Task: estimate the r²SCAN result for double perovskite Ca3WO6.
Answer: electron m* (∥ b) 1.1 m_0, electron effective mass in a direction tilted 6 degrees from the a axis 1.3 m_0 and conduction-band effective mass at 6° from the normal to the (001) plane 2.0 m_0

Q: What does r²SCAN give for orthorhombic LaMg2MnN4 in Pmn21?
A: The electron effective mass m_e* along the c direction is 1.9 m_0, the electron mass parallel to the a-axis is 1.9 m_0 and the electron m* (∥ b) is 2.8 m_0.

Task: estimate the r2SCAN+rVV10 result for triclinic BaAg2SnTeSe3 in P1.
Answer: m_e* (4° from [10−1]) 0.39 m_0, m_e* (11° from [111]) 0.45 m_0 and electron effective mass along [1−11] 0.59 m_0

Task: estimate the r2SCAN+U result for tetragonal NiAlAtO6 in P42nm.
Answer: electron effective mass in the ab plane 0.34 m_0 and electron effective mass m_e* along the c direction 0.31 m_0

Q: What does r2SCAN+rVV10 give for rhombohedral Eu2SeI2 in R-3m?
A: The electron effective mass in the ab plane is 0.38 m_0 and the electron effective mass m_e* along the c direction is 27 m_0.

Task: estimate the r2SCAN+rVV10 result for trigonal RbCdPuBr6 in P-31c.
Answer: electron effective mass in the ab plane 35 m_0

Q: What does r2SCAN+rVV10 give for triclinic C18H4F10N2O in P1?
A: The electron effective mass in a direction tilted 2 degrees from the a axis is 1.4 m_0 and the electron effective mass at 21° from the normal to the ac plane is 36 m_0.

Q: What does r²SCAN give for monoclinic K3Y2TiS6 in C2/m?
A: The electron mass parallel to the a-axis is 1.1 m_0, the electron m* (∥ b) is 2.9 m_0 and the m_e* (⊥ ab) is 10 m_0.

Task: estimate the r2SCAN+rVV10 result for triclinic C14H10F3NO in P-1.
Answer: electron effective mass in a direction tilted 3 degrees from the a axis 2.4 m_0 and conduction-band effective mass at 10° from the normal to the (001) plane 13 m_0

Task: estimate the r2SCAN+rVV10 result for hydrodresserite (BaAl2(CO3)2(OH)4·3H2O).
Answer: electron mass parallel to the a-axis 0.55 m_0, conduction-band effective mass at 6° from the normal to the (001) plane 0.64 m_0 and effective mass of electrons at an angle of 7° to the crystallographic b axis 1.1 m_0

Task: estimate the r2SCAN+rVV10 result for orthorhombic AgPbUS4 in Imma.
Answer: electron m* (∥ b) 6.4 m_0, electron effective mass m_e* along the c direction 9.0 m_0 and electron mass parallel to the a-axis 14 m_0

Q: What does r2SCAN+rVV10 give for rhombohedral Fr3Cu3As2 in R-3m?
A: The electron effective mass in the ab plane is 0.48 m_0 and the electron effective mass m_e* along the c direction is 0.40 m_0.